| Crystal | Symmetry | Functional | Result |
|---|---|---|---|
| manganese telluride (Mn5Te8) | P-3m1, trigonal | DFT (r2SCAN) | E_f -0.44 eV per atom |
| Ra2SrTe6 | I422 | hybrid DFT (HSE06) | calculated Eg 1.19 eV |